Calculated properties

formula & symmetry & case & theory & result \\
\hline
Al$_{3}$Fe$_{2}$Si & Fd-3m & (110)-oriented surface, terminated by half a layer of Fe, with 2 Al beneath and, on the other side, terminated by half a layer of Fe, with Fe$_{2}$Al$_{2}$Si beneath & r2SCAN & averaged surface energy E$_{surf}$ 1.74 J/m²; isotropic part of the mean tensile surface stress 1.8 N/m \\
O$_{7}$SbY$_{3}$ & Cmcm & (001)-oriented surface, terminated by 2 O, with YSb beneath and, on the other side, Y$_{2}$O$_{3}$-terminated, with 2 O beneath & r2SCAN & averaged surface energy E$_{surf}$ 1.37 J/m²; E$_{CBM}$ − E$_{SS}$ (lowest unoccupied surface state) 0.89 eV; isotropic part of the mean tensile surface stress 0.6 N/m \\